Calculated properties

PBEsol+U gives gadolinium palladium silicide (GdPd2Si2) in #139 (uniaxially strained by -4.5% along [001], zero transverse strain) a magnetic moment per atom of 1.43 Bohr magnetons per atom.

PBE+U predicts that RbVSiO4 in #33 has a magnetic moment per atom of 0.29 Bohr magnetons per atom.

HSEsol gives the Ir-Co-Cu-Al compound IrCo2Cu2Al in #44 a magnetic moment per atom of 0.79 Bohr magnetons per atom.

PBEsol gives Pb2RuTaO6 in P4/mmm (+2% biaxial strain in the (110) plane, other dimensions held) a magnetic moment per atom of 0.10 Bohr magnetons per atom.

PBEsol gives the Fe-Pd-Pt-Ni compound Fe3Pd3Pt2Ni2 in #6 (strained +1.8% in shear between [100] and [010]) a magnetic moment per atom of 1.17 Bohr magnetons per atom.

LDA (VWN) gives the Mn-Ni-Bi compound Mn6NiBi2 in #189 (remark: not the ground state) a magnetic moment per atom of 2.21 Bohr magnetons per atom.

r²SCAN-L gives the Pu-Pt-Ga compound Pu2Pt2Ga in #127 (remark: not the ground state) a magnetic moment per atom of 2.01 Bohr magnetons per atom.

r2SCAN predicts that Fe3Pd2Pt4Ni3 in P2/m has a magnetic moment per atom of 1.25 Bohr magnetons per atom.

vdW-DF-cx gives Y2TiCoSi2 in P-4m2 a magnetic moment per atom of 0.16 Bohr magnetons per atom.

PBEsol+SOC predicts that iron zinc silicide (Fe2ZnSi) in #123 (+1.5% [001] uniaxial strain) has a magnetic moment per atom of 0.34 Bohr magnetons per atom.

AM05 predicts that the Ru-Pt-Ag-Al compound RuPtAgAl in #216 has a magnetic moment per atom of 0.17 Bohr magnetons per atom.

PBEsol+SOC gives iron nickel boride (Fe2NiB3) in #155 (using the Fe2RuB3 cell parameters) a magnetic moment per atom of 0.25 Bohr magnetons per atom.